DFT results

Within rev-vdW-DF2, MoI* → Mo* + I* on O-precovered Mo(110) (8.0 O/nm²) (1.12 nm² cell) (remark: this method missed its lab check on clean surfaces' barriers; the barrier may be too high, as the path starts above the reactants' lowest state; the layer rearranges into a higher form than its reference, and a lower one may exist) is found to have a TS energy shift, covered minus clean surface, gas-referenced of 1.71 eV.
the reaction Si2H6* → SiH3SiH2* + H* on Si-terminated tetragonal MoSi2(112) precovered with 4.0 N(CH3)2 per nm² (1.24 nm² cell) was studied in optB88-vdW//rev-vdW-DF2 (remark: the same calculation in rev-vdW-DF2 missed its lab check on clean surfaces' barriers; the barrier may be too high, as the path starts above the reactants' lowest state; the saddle is mainly another motion than the bond's breaking; it binds differently on the clean surface), where its TS energy shift, covered minus clean surface, gas-referenced equals 0.60 eV.
H$_2$(ads) → 2 H(ads) on Cp-covered Ru(10$\bar{1}$5) (2.4 Cp nm⁻²) (1.69 nm² cell) was studied in r2SCAN+rVV10//rev-vdW-DF2 (remark: the same calculation in rev-vdW-DF2 missed its lab check on clean surfaces' barriers; the search may have missed a lower arrangement of the layer; the clean surface's cell may differ in width; the top lies below the separated reactants or products), where its TS energy shift, covered minus clean surface, gas-referenced equals -0.01 eV.
Within rev-vdW-DF2, the reaction AlH3(N(CH3)3)* → AlH3* + N(CH3)3* on Ir(111) precovered with 11.6 Al per nm² (1.03 nm² cell) (remark: this method missed its lab check on clean surfaces' barriers; the barrier may be too high, as the path starts above the reactants' lowest state; the saddle has no imaginary mode on a rigid slab; the search may have missed a lower arrangement of the layer; the clean surface's value is doubtful) is found to have a TS energy shift, covered minus clean surface, gas-referenced of 1.73 eV.
Within r2SCAN+rVV10//rev-vdW-DF2, H loss from adsorbed SiH$_2$Cl$_2$ to give SiHCl$_2$* and H* on the Co/Si termination of CoSi(100) after preadsorption of 8.5 Cl atoms nm⁻² (1.17 nm² cell) (remark: the same calculation in rev-vdW-DF2 missed its lab check on clean surfaces' barriers; the surface itself rearranges; the energy of spin polarization is rev-vdW-DF2's; getting through the layer probably has a higher barrier; the slab's lower magnetic state isn't used; it binds differently on the clean surface; the top lies below the separated reactants or products) is found to have a TS energy shift, covered minus clean surface, gas-referenced of 2.03 eV.
Within r2SCAN+rVV10//rev-vdW-DF2, the dissociation of adsorbed Al(CH$_3$)$_2$Cl into adsorbed Al(CH$_3$)Cl and CH$_3$ on Al-terminated θ-CuAl$_2$(001) with 6.8 preadsorbed CH$_3$ per nm² (1.46 nm² cell) (remark: the same calculation in rev-vdW-DF2 missed its lab check on clean surfaces' barriers; the surface itself rearranges; the layer rearranges into a higher form than its reference, and a lower one may exist; it binds differently on the clean surface) is found to have a TS energy shift, covered minus clean surface, gas-referenced of 1.47 eV.
Within r2SCAN+rVV10//rev-vdW-DF2, the reaction CpH* → (Cp)* + H* on Al/Ni-terminated NiAl(110) precovered with 6.4 Al(CH3) per nm² (0.94 nm² cell) (remark: the same calculation in rev-vdW-DF2 missed its lab check on clean surfaces' barriers; the layer rearranges into a higher form than its reference, and a lower one may exist; it binds differently on the clean surface) is found to have a TS energy shift, covered minus clean surface, gas-referenced of 2.10 eV.
NH$_3$* → NH$_2$* + H* on Cp-precovered Rh(111) (1.9 Cp/nm²) (1.57 nm² cell) was studied in rev-vdW-DF2 (remark: this method missed its lab check on clean surfaces' barriers; the clean surface's cell may differ in width), where its TS energy shift, covered minus clean surface, gas-referenced equals 0.15 eV.
the reaction cyclo[CCCHCHCH]* → CHCHCHCC* on Al-terminated RuAl(100) precovered with 5.6 Cl per nm² (1.07 nm² cell) was studied in r2SCAN+rVV10//rev-vdW-DF2 (remark: the same calculation in rev-vdW-DF2 missed its lab check on clean surfaces' barriers; the search may have missed a lower arrangement of the layer), where its TS energy shift, covered minus clean surface, gas-referenced equals 0.35 eV.
the reaction H2* → 2 H* on Si-terminated CoSi2(111) precovered with 16.1 Si per nm² (1.12 nm² cell) was studied in optB88-vdW//rev-vdW-DF2 (remark: the same calculation in rev-vdW-DF2 missed its lab check on clean surfaces' barriers; the clean surface was searched harder than the layer; the clean surface's value is doubtful; it binds differently on the clean surface), where its TS energy shift, covered minus clean surface, gas-referenced equals 0.22 eV.
Within optB88-vdW//rev-vdW-DF2, SiH$_4$* → SiH$_3$* + H* on Si-terminated C54-TiSi$_2$(111) with 10.3 Cl/nm² preadsorbed (1.36 nm² cell) (remark: the same calculation in rev-vdW-DF2 missed its lab check on clean surfaces' barriers; the layer has a lower arrangement that the search missed; the surface itself rearranges; counts from the reactant's rearranged layer; the top may be too high, as its layer is in a higher form than the reactant's; may include a further rebuilding of the surface; the clean surface's value is doubtful; it binds differently on the clean surface) is found to have a TS energy shift, covered minus clean surface, gas-referenced of 1.20 eV.
the reaction CHC* → CH* + C* on Al/Sc-terminated Al3Sc(111) precovered with 13.8 N per nm² (1.16 nm² cell) was studied in rev-vdW-DF2 (remark: this method missed its lab check on clean surfaces' barriers; the layer has a lower arrangement that the search missed; the barrier may be too high, as the path starts above the reactants' lowest state; the surface itself rearranges; counts from the reactant's rearranged layer; the top may be too high, as its layer is in a higher form than the reactant's; the layer is metastable), where its TS energy shift, covered minus clean surface, gas-referenced equals 1.79 eV.